First-principles data

crystal; space group; case; functional; surface energy σ [J m-2]
Ag2ZnSnS4; Pc; (110)-oriented surface; r²SCAN+rVV10; 0.4